Computed values

We ran r²SCAN on an O atom (bonded to 2 Ga and 1 Zn; 2.93 Å from the defect) at interstitial H (charge -1; as H on metal; nearest metals Ga at 1.6 Å, Ga at 2.5 Å, Zn at 2.8 Å, Zn at 2.9 Å and Zn at 3.4 Å) in amorphous indium gallium zinc oxide with an atomic ratio of In:Ga:Zn = 1:3:2 (remark: not checked against measurements; a learned potential made the glass; usually not the lowest form at this charge; includes a lasting rearrangement of the glass; without the cell's charged background, about 0.2 eV higher per unit of positive charge; with the core hole its sign may differ) and found that its initial-state O 1s binding energy relative to the average for oxygen in the defect-free film is 0.19 eV and its initial-state ΔBE(O 1s) vs. the same atom without the defect is -0.02 eV.

When H⁻ production by DEA to gas-phase GaH(AsH₃) with Ga(AsH₃) as the neutral fragment is calculated with B2GP-PLYP-D3(BJ)//ωB97X-D3(BJ) (remark: not checked against measurements), the thermodynamic threshold (T = 0 K) is 2.22 eV.

When polar orthorhombic HfO₂ (space group Pca2_1) with 3.12% of the cations replaced by Y and 3.12% by Ta (zero external stress, one special quasi-random Hf₃₀YTaO₆₄ cell, domain-wall-free switching with interchange of the spacer and polar layers) is calculated with GGA-PBEsol (remark: the same calculation in r2SCAN+rVV10 missed its lab check; another path to the same state is lower; real films switch at far lower fields), the intrinsic coercive field from the maximum slope of the switching path, forward is 15.6 MV/cm and the intrinsic coercive field from the maximum slope of the switching path, backward is 15.9 MV/cm.

When Lu-doped wurtzite GaN with Lu on 33.3% of cation sites ((0001) layer biaxially strained by 0%, one quasi-random Ga₃₂Lu₁₆N₄₈ structure, one polar domain) is calculated with r2SCAN+rVV10 (remark: this method missed its lab check), the effective thin-film piezoelectric coefficient d33,f (substrate-clamped, along the surface normal) is 7.79 pm/V.

We ran RPBE on interstitial Al in Al3Zr [I4/mmm] (D023 structure) (remark: the same calculation in r2SCAN missed its lab check on diffusion in compounds; a lower path may exist) and found that its migration barrier along c is 1.25 eV and its Q∥c (formation plus migration), stoichiometric crystal at 300 °C is 3.46 eV.

When hafnium at an interstitial site (Hfᵢ) in diamond cubic Si [Fd-3m] (total magnetic moment 2 μB for q = +2 and 3 μB for q = +1) is calculated with HSE (remark: the spin is unsure; such values missed their lab check), the 0 K emission peak width (FWHM) for capture of a CBM electron by the +2 charge state is 0.10 eV and the spectral width of the emission at T = 0 K (h⁺ capture, initial q = +1) is 0.11 eV.

We ran HSE06 on r2SCAN+rVV10 geometries on single-layer HfS₂ stacked on polar single-layer Ga₂S₃ with the α-In₂Se₃ structure (1×1/1×1 interface, polar sheet strained to commensurability, its P toward HfS₂, contact on its CN = 4 side) (remark: not checked against measurements) and found that its VBO (HfS₂ − polar layer) is -1.092 eV, its E_V − E_vac for HfS₂ (E_vac taken beneath the polar layer) is -8.657 eV, its conduction band offset ΔE_c (HfS₂ minus polar layer) is -1.800 eV and its HfS₂ CB edge vs. vacuum below the polar layer is -6.574 eV.

When the bond scission of adsorbed SiHCl₂ that gives SiHCl* and Cl* on molybdenum (321) is calculated with RPBE//rev-vdW-DF2 (remark: not checked against measurements), the energy of reaction with all species adsorbed separately is -1.23 eV.

We ran r²SCAN on the 96 O atoms in amorphous InGaZnO4 of low density (4.75 g/cm³) (defect-free, quenched sample 4) (remark: not checked against measurements; a learned potential made the glass) and found that its site-averaged O 1s binding energy shift ΔE_B neglecting final-state effects for the 3 atoms with a first coordination shell of 3 In, relative to the overall O average is -0.25 eV, its initial-state O 1s BE shift vs. the overall O mean, averaged over the 11 atoms with 1 In and 2 Ga nearest neighbors is 0.09 eV, its average O 1s binding energy of the 20 atoms bound to 1 In, 1 Ga and 1 Zn relative to that of all O atoms (initial-state approximation) is -0.08 eV and its initial-state O 1s BE shift vs. the overall O mean, averaged over the 4 atoms with 1 In and 2 Zn nearest neighbors is -0.19 eV.

When a Si atom (in C4H11NSi; bonded to N and 2 C, and to O of the surface) of the adsorbed product of the step O-SiMe2(NMe2)* + H → O-SiMe2(NMeCH2)* + H2 (earlier: SiMe2(NMe2)2 binds at O-H and loses NMe2 as HNMe2) on α-cristobalite SiO2(101) with 4.9 single silanols per nm² (coverage 0.61 per nm²) is calculated with PBEsol ΔSCF on r2SCAN+rVV10 geometries (remark: its lab check passed, but had no case like this; the product may have lower forms), the Si 2p3/2 XPS binding energy referred to the vacuum level of the surface before adsorption and calibrated to a single measured peak is 106.97 eV and the Si 2p3/2 binding energy shift relative to the substrate peak is -1.44 eV.

When the nitrogen-vacancy pair (N_O–V_O) in ZrHfO₄ [Pc] (polar orthorhombic phase, Hf and Zr in alternate (001) planes, charge -1, on the O site with 2 Hf at 2.12 to 2.24 Å and 2 Zr at 2.15 to 2.26 Å and the O site with 2 Hf at 2.13 to 2.25 Å and 2 Zr at 2.13 to 2.26 Å, atom: O with 2 Zr at 2.10 to 2.15 Å and 1 Hf at 2.12 Å, 4.3 Å from the defect) is calculated with r²SCAN, the O Bader charge q (ground state) is -1.33 e and the change in O Bader charge relative to the perfect crystal is -0.01 e.

We ran r2SCAN+rVV10//rev-vdW-DF2 on the reaction TaCl₅* + H* → TaCl₄* + HCl* on Al-terminated Al₃Ta(110) (remark: the same calculation in rev-vdW-DF2 missed its lab check; only an estimate, as no saddle converged) and found that its energy barrier measured from the isolated adsorbed reactants is 1.06 eV.

When a single Rh adatom at an Ag-substituted A-type step of Rh(111), with every second edge atom replaced by Ag is calculated with r2SCAN+rVV10 (remark: the adatom is metastable, as it's lower once it enters or rearranges the surface; the slab's magnetism may be an artefact; the added element's arrangement is assumed), the relative energy of the lower-edge step site (terrace = 0) is -0.939 eV.

We ran PBEsol ΔSCF on r2SCAN+rVV10 geometries on a surface N atom (bonded to H and Si, and to Si of the adsorbate; donating an H bond to N; level with the adsorbate-free surface's top heavy atom) beside the adsorbed product of the step N-H* + Si2Cl6 → N-Si(SiCl3)Cl2* + HCl (SiCl3 = trichlorosilyl) on β-Si3N4(0001) with 6.0 NH2 and 6.0 NH per nm² (coverage 0.67 per nm²) (remark: its lab check passed, but had no case like this; the product may have lower forms) and found that its N 1s XPS binding energy referred to the vacuum level of the surface before adsorption and calibrated to a single measured peak is 401.80 eV and its N 1s binding energy shift relative to the substrate peak is 1.25 eV.

We ran r2SCAN+rVV10 on the ligand transfer F* + Al(CH3)3 → CH3* + AlF(CH3)2, which hands CH3 to the added Zr atom (originally bonded to 6 F) on β-ZrF₄(100) with one added ZrF₄ unit (cell area 1.54 nm²) and found that its QTAIM charge of the reacting F atom in the transition state is -0.73 e, its QTAIM charge of the reacting Zr atom in the transition state is 2.73 e, its QTAIM charge of the reacting Al atom in the transition state is 2.42 e and its QTAIM charge of the reacting C atom in the transition state is -0.58 e.

When the reaction O-[C4H12NSi]* + HfCl4 → O-HfCl3* + [C4H12NSi]Cl* at a full inhibitor layer of bis(dimethylamino)dimethylsilane (bound by SiMe2(NMe2)2 + H* → SiC4H12N* + C2H7N; 2.3 per nm²), less one molecule per cell, on hydroxylated ZrO₂(-111) in the monoclinic phase, with 4.5 bridging OH/nm² (lateral cell area 1.33 nm², under 10 Pa of gas) is calculated with transition-state theory on rev-vdW-DF2//r2SCAN+rVV10 (remark: not checked against measurements; the product can fall back, so it assumes a further step that takes 1 s; with estimated vibrations), the log10 of the net rate per site in s⁻¹ at 150 °C, for this reaction in the absence of competing ones is -15.9, the log10 of the net rate per site in s⁻¹ at 250 °C, for this reaction in the absence of competing ones is -12.5 and the log10 of the net rate per site in s⁻¹ at 350 °C, for this reaction in the absence of competing ones is -10.5.